Computed values

## D019 Fe3Ga, Co_{Fe} defect, 1 in 18
DFT-PBEsol results
substitution energy: -0.06 eV